DFT results

compound & symmetry & case & method & remark & activation energy for Ru-vacancy-mediated diffusion at equilibrium under Ru-rich conditions, referenced to the most stable site [eV] & Si-rich equilibrium activation enthalpy of diffusion via V_Ru, with its most stable site as the zero of energy [eV] \\
\hline
RuSi & Pm-3m, cubic & Mn solute, rich limits set by the pure elements or spontaneous vacancies, ignoring other compounds & RPBE on r²SCAN geometries & the same calculation in r2SCAN missed its lab check; this route is in doubt & 4.89 & 4.42 \\